First-principles data

When a substitutional Sn impurity at the In site in InRhIrTi (I-4m2) (1 in every 8 substituted) is calculated with r²SCAN+SOC, the DOS near E_F (about ±0.4 eV) is 0.345 states/eV per atom.
We ran r2SCAN meta-GGA on P substituting for N (site 1 of 3) in Zr7C2N5 (P-1) (1 in 10) and found that its DOS near E_F (about ±0.4 eV) is 0.295 states/eV per atom.
When Zn substituting for Co in Heusler FeCo2Ge (Fm-3m) (1 in 16) is calculated with r2SCAN meta-GGA (remark: doubtful: the average over energy may be far from the value at the Fermi level itself, and can even change the other way), the DOS near E_F (about ±0.4 eV) is 0.338 states/eV per atom and the degree of spin polarisation around E_F is -13.88 %.
We ran OFR2 on a neutral vacant Al site (site 1 of 4) in Al7Ti3 (P-1) (supercell of 30 atoms) and found that its DOS near E_F (about ±0.4 eV) is 0.475 states/eV per atom.